Formula & Space group & System & Method & Remark & Density of states within about 0.4 eV of the Fermi level [states/eV per atom] \\
\hline
Sc5InAl2 & I4/mcm & - & WC & - & 1.119 \\
Zr3Al2O & P4132 & Cl substituting for O, 1 in 4 & r2SCAN+D3(BJ)-ATM & - & 0.427 \\
Ag8Cu8PO11 & C222 & - & HSE06 hybrid DFT & doubtful: the cells may be in different spin or electronic states, so their differences needn't come from the stated change & 0.221 \\
Ti$_{12}$AgZn$_{3}$ & P4/mmm, #123 & neutral zinc vacancy (VZn) (site 2 of 2), 32-atom cell & r2SCAN meta-GGA & - & 1.339 \\
tetragonal YC2 & I4/mmm & W substituting for Y, 1 in 16 & HSEsol & - & 0.205 \\
Hf$_{4}$SiP & P4/mcc, #124 & - & MVS & - & 0.325 \\
TiSnS$_{4}$ & P2$_{1}$/c, #14 & - & DFT (PBEsol) & - & 0.416 \\
Y$_{3}$Zn$_{2}$Si$_{4}$ & C2/m, #12 & - & r2SCAN meta-GGA & - & 0.280 \\